First-principles data

Cd$_2$SnGeO$_6$ [R3, no. 146]
functional: DFT (r2SCAN)
average electron effective mass: 0.17 mₑ

In$_2$AlN$_3$ [I$\bar{4}$m2, no. 119]
functional: DFT (LDA)
average electron effective mass: 0.11 mₑ

ScInGa$_2$O$_6$ [R3, no. 146]
functional: DFT (LDA)
average electron effective mass: 0.31 mₑ

ScB7N8 [Cm], +2% uniaxial strain along [010]
functional: DFT (LDA)
average electron effective mass: 1.10 mₑ

Ba2SrZr3O9 [Pmm2]
functional: PBEsol+U
average electron effective mass: 0.50 mₑ

YScInN$_3$ [P3m1, no. 156]
functional: AM05
average electron effective mass: 0.45 mₑ

Ga$_3$AlP$_3$As [R3m, no. 160]
functional: PW91
remark: doubtful
average electron effective mass: 0.16 mₑ

Mg$_3$NH$_3$ [Pm$\bar{3}$m, no. 221]
functional: WC
average electron effective mass: 0.45 mₑ

MgCdSnGeO$_6$ [R3, no. 146], +1% uniaxial deformation along [1$\bar{1}$00]
functional: DFT (r2SCAN)
average electron effective mass: 0.26 mₑ

La$_5$ScO$_9$ [R3, no. 146]
functional: DFT-PBEsol
average electron effective mass: 1.08 mₑ

HgCd$_4$Te$_5$ [I$\bar{4}$, no. 82]
functional: DFT (r2SCAN)
average electron effective mass: 0.07 mₑ

Na$_6$Cl$_5$I [Cmmm, no. 65], +1.5% (001) biaxial strain
functional: DFT (LDA)
average electron effective mass: 0.36 mₑ

Sc$_2$Ge$_2$Se$_5$, 2D form, both in-plane lattice constants changed by +2%
functional: DFT (LDA)
average electron effective mass: 0.16 mₑ

In$_3$GaP$_4$ [P$\bar{4}$3m, no. 215], -3% biaxial (001) strain at constant perpendicular cell length
functional: DFT-PBEsol
remark: doubtful
average electron effective mass: 0.09 mₑ

Hf$_3$TiO$_8$ [P4/mmm, no. 123]
functional: DFT-PBEsol
remark: doubtful
average electron effective mass: 1.47 mₑ

KTaO3 [Pm-3m], -3.6% biaxial strain in the (001) plane
functional: SCAN
average electron effective mass: 0.40 mₑ
observed: unstrained KTaO3 (perovskite, Pm-3m): electron mass = 0.69 m_e